First-principles data

When GeO₂(110) (rutile, initially clean) following 1:2 O-to-Cl exchange of 0.9 O/nm² (surface unit cell of 1.07 nm²) is calculated with rev-vdW-DF2//r2SCAN+rVV10 (remark: sensitive to the slab's thickness), the change in vacuum level on surface modification, aligned to the potential in the slab interior is 0.00 eV.

We ran r2SCAN+rVV10 on initially bare rutile SnO2(110), after replacing 1.6 O per nm² by 2 Br each (1.29 nm² cell) (remark: sensitive to the slab's thickness) and found that its mean net atomic charge (Bader) of added Br with 1 Sn neighbors is -0.50 e and its average Br–Sn bond length of added Br bonded to 1 Sn is 2.500 angstrom.

When an O atom (neighbours Zn at 2.05 Å (which has 4 O), In at 2.21 Å (5 O), In at 2.22 Å (5 O), In at 2.27 Å (5 O); 1.64 Å from the defect) at an O vacancy (charge +2; the missing O was bonded to 2 In and 1 Zn; nearest metals Zn at 1.9 Å, In at 2.2 Å, In at 2.3 Å, In at 3.2 Å and In at 3.5 Å) in amorphous mixed oxide of indium, gallium and zinc in the atomic proportions 10:1:1 (convolved with a 1 eV broadening function, energies calibrated on the observed peak of ZnO) is calculated with r2SCAN with half a core hole (remark: such values missed their lab check; a learned potential made the glass), the leading-edge position of the O K-edge XAS at σ_abs = 0.25 Mb is 531.09 eV, the centroid energy of the O K-edge absorption spectrum between 528 and 548 eV is 538.25 eV, the X-ray absorption peak energy E_p (O K edge, 1st of 2 peaks) is 533.0 eV and the E_peak (O K-edge XAS, 2nd of 2 peaks) is 538.3 eV.

We ran HSE06 on r2SCAN geometries on 1.4×10²¹ cm⁻³ Be-doped InAlP₂ (P-4m2 host, In-site dopant fraction 12.5%) (atomically ordered alloy, neutral dopants on a regular lattice, r2SCAN cell of the dopant-free crystal, SOC off) (remark: this method missed its lab check) and found that its hole conductivity effective mass is 0.651 m0 and its intraband plasma frequency is 1.70 eV.